Simulation summary

DFT-LDA predicts that MgNi(101̄0) surface in No. 194 (8.6 Å film) (remark: doubtful: it includes the strain energy of another functional's geometry) has a γ_surf of 1.8 J m-2.
r2SCAN+rVV10 predicts that Cd₂HgO₃(112̄0) surface in No. 166 (6.8 Å film) has a conduction band minimum below the vacuum level of 4.4 eV.
HISS gives a two-dimensional structure of InSb₃STe₅ in No. 8 (2 layers) (remark: doubtful) an ionization energy of 5.5 eV.
MS-PBEl predicts that Ti₂NbCo₃(001) surface in No. 74 (17.6 Å film) (remark: doubtful: it includes the strain energy of another functional's geometry) has a γ_surf of 2.5 J m-2.
r2SCAN meta-GGA gives La₄AgPdNi₆As₈ in No. 121 an enthalpy of formation of -0.9 eV/atom.
DFT (PBEsol) predicts that neutral antisite Al on the Ni sublattice in Zr₂NiAu₃Al₂ in No. 156 (32-atom cell) has a N(E) within ~0.4 eV of EF of 0.464 states/eV per atom.
r2SCAN meta-GGA predicts that Ti₄VGe₃(101) surface in No. 140 (6.6 Å film) has an average nearest-neighbour interatomic distance of 2.560 Å, an extent of the slab's atomic coordinates along the surface normal of 5.580 Å and a closest atom–atom distance of 2.423 Å.
MVS predicts that Sn at the Ga position in LiAgGa₂S₄ in No. 121 (1 in 8) (remark: doubtful) has a net spin magnetisation per cell of 0.099 Bohr magnetons and a maximum local spin moment of 0.018 Bohr magnetons.